{"formula": "Hf2ZrSiS8", "sg": "No. 111", "xc": "HSE06", "formation energy per atom [eV/atom]": -1.27}